| compound | case | method | remark | E_ads of the molecule (negative = bound) [eV] |
|---|---|---|---|---|
| a-SiO₂ with a surface OH coverage of 4.1 per nm² | HfI4 adsorbed on a full inhibitor layer of (dimethylamino)trimethylsilane (bound by SiMe3(NMe2) + H* → SiC3H9* + C2H7N; 2.8 per nm²), less one molecule per cell,, A = 1.45 nm² per cell | optB88-vdW//r²SCAN+rVV10 | not checked against measurements; one patch of a glass that a learned potential made; the slab has a lower form | -0.80 |
| OH/H-terminated Si(100)-(2×1) (one of each per dimer, all OH on the same side of the dimer row) | MoO2Cl2 adsorbed on a full inhibitor layer of (dimethylamino)trimethylsilane (bound by SiMe3(NMe2) + H* → SiC3H9* + C2H7N; 3.4 per nm²), A = 1.18 nm² per cell | r²SCAN+rVV10 | not checked against measurements | -0.33 |
| clean Cu(111) | RuO4 adsorbed on a full inhibitor layer of pivalic acid (bound by tBuCOOH → C5H9O2* + ½ H2; 3.4 per nm²), A = 1.48 nm² per cell | rev-vdW-DF2//r²SCAN+rVV10 | not checked against measurements; the inhibitors move aside, over an unknown barrier | -2.31 |
| amorphous Si₃N₄ surface with 4.3 NH₂ nm⁻² and 4.3 NH nm⁻² | 1,3-diisopropylimidazol-2-ylidene adsorbed, A = 2.33 nm² per cell | rev-vdW-DF2//r²SCAN+rVV10 | not checked against measurements; one patch of a glass that a learned potential made; the slab has a lower form | -1.04 |
| a-HfO₂ with a surface OH coverage of 6.7 per nm² | Hf(NO3)4 adsorbed, A = 1.19 nm² per cell | HSE06-D3(BJ)//r²SCAN+rVV10 | not checked against measurements; a lower, reacted state exists; one patch of a glass that a learned potential made | -2.46 |
| amorphous MoO₃ with an OH density of 4.1 nm⁻², as a model of native Mo oxide | H2 adsorbed on a full inhibitor layer of (dimethylamino)trimethylsilane (bound by SiMe3(NMe2) + H* → SiC3H9* + C2H7N; 2.7 per nm²), A = 1.46 nm² per cell | HSE06-D3(BJ)//r²SCAN+rVV10 | r2SCAN+rVV10 missed its lab check on layers' densities and losses; one patch of a glass that a learned potential made | 0.00 |
| clean W(110) | C6H6 adsorbed, A = 1.13 nm² per cell | rev-vdW-DF2//r²SCAN+rVV10 | this method missed its lab check on desorption | -2.50 |
| clean Ru(0001) | (cyclopentadienyl)tris(dimethylamido)hafnium adsorbed on a full inhibitor layer of HCOOH (bound by HCOOH → CHO2* + ½ H2; 7.6 per nm²), A = 1.57 nm² per cell | r²SCAN+rVV10 | not checked against measurements | -1.12 |
| amorphous Ta2O5 with 4.7 OH per nm² | MoO2Cl2 adsorbed on a full inhibitor layer of bis(dimethylamino)dimethylsilane (bound by SiMe2(NMe2)2 + H* → SiC4H12N* + C2H7N; 3.1 per nm²), 1.27 nm² cell | r²SCAN+rVV10 | not checked against measurements; one patch of a glass that a learned potential made; the slab has a lower form | -0.93 |
| clean Mo(110) | MoCl5 adsorbed on a full inhibitor layer of butyl(dimethylamino)dimethylsilane (bound by SiMe2(nBu)(NMe2) → SiC8H20N* + ½ H2; 2.0 per nm²), A = 1.54 nm² per cell | r²SCAN+rVV10 | not checked against measurements; the adsorbed precursor is ionized, so this holds only at about one per cell | -2.58 |
| clean Si₀.₅Ge₀.₅(100)-p(2×2) with buckled dimers | GeH4 adsorbed, A = 1.22 nm² per cell | r²SCAN+rVV10 | not checked against measurements; one random arrangement of the alloy | -0.49 |
| Cu native-oxide surrogate, Cu₂O(100) with 5.6 bridging OH per square nanometer | (benzene)(1,3-cyclohexadiene)ruthenium adsorbed, A = 1.43 nm² per cell | r²SCAN+rVV10 | not checked against measurements | -0.99 |
| amorphous Al2O3 with 7.2 OH per nm² | Mo(CO)6 adsorbed on a full inhibitor layer of ethanethiol (bound by EtSH + OH* → C2H5S* + H2O; 4.5 per nm²), less one molecule per cell,, 1.11 nm² cell | HSE06-D3(BJ)//r²SCAN+rVV10 | not checked against measurements; one patch of a glass that a learned potential made; the slab has a lower form | -0.75 |
| TiN(111) capped by 1 ML O in the next-layer N positions, with one in three O bearing H | H2 adsorbed, A = 0.93 nm² per cell | r²SCAN+rVV10 | not checked against measurements | -0.08 |
| OH-terminated wurtzite ZnO(0001) with a bridging hydroxyl density of 5.6 nm⁻² | tetrakis(dimethylamido)hafnium adsorbed, A = 1.08 nm² per cell | r²SCAN+rVV10 | not checked against measurements; includes a rearrangement of the surface; the polar slab has an unscreened field | -3.54 |
| bare Pt(111) | tricarbonyl(trimethylenemethane)ruthenium adsorbed on a full inhibitor layer of butanethiol (bound by BuSH → C4H9S* + ½ H2; 5.4 per nm²), less one molecule per cell,, 1.67 nm² cell | rev-vdW-DF2//r²SCAN+rVV10 | not checked against measurements | -0.52 |
| AlN(0001) slab in which three of every four top aluminum atoms carry NH₂ and the fourth carries NH₃ | pyridine adsorbed, A = 1.00 nm² per cell | optB88-vdW//r²SCAN+rVV10 | not checked against measurements; the polar slab has an unscreened field | -0.60 |